Simulation summary

formula	symmetry	case	functional	specific surface energy [J/m²]
(20-1) Ce<sub>2</sub>CoSi<sub>2</sub> surface	C2/m	-	r2SCAN	0.91
pilsenite (Bi<sub>4</sub>Te<sub>3</sub>)	R-3m	(10-14) surface	LDA	0.48
(0001) 1T-VSe<sub>2</sub> surface	-	-	r2SCAN+rVV10	0.20
(111) Ca<sub>5</sub>Ga<sub>6</sub>O<sub>14</sub> surface	Cmc2<sub>1</sub>	-	r2SCAN	1.10
(001) Sc<sub>4</sub>AsS<sub>4</sub> surface	I4/m	-	r2SCAN	0.49
(112) Y<sub>2</sub>Zr<sub>3</sub>Si<sub>4</sub> surface	P4<sub>1</sub>2<sub>1</sub>2	-	r2SCAN	1.90
(001) Fe<sub>3</sub>Pd<sub>4</sub> surface	C2/m	-	r2SCAN	1.80
(11-23) Ta<sub>6</sub>C<sub>3</sub>N surface	R3	-	r2SCAN+rVV10	3.02